Simulation summary

compound, theory, distance to the nearest Os atom (at its lowest site) [Å], height above the clean surface's outermost atom (at its lowest site) [Å], Bader charge (at its lowest site) [e], magnitude of its Hirshfeld spin moment (at its lowest site) [μB], energy in the hcp hollow less that in the fcc hollow [eV]
Si adatom on Os(0001), r2SCAN+rVV10, 2.39, 1.74, 0.74, 0.00, -0.363